Calculated properties

## LaTiP₂O₈ in No. 5, Cl incorporated on the O sublattice (site 4 of 4), 1 of 32 replaced
DFT-HSE06 results
remark: doubtful
theoretical max. energy gap near E$_F$: 2.143 eV

## orthorhombic Ca$_2$MgO$_3$ in Immm, (001)-oriented surface, 14.6 Å thick
rMS-RPBEl results
VBM depth below vacuum: 3.11 eV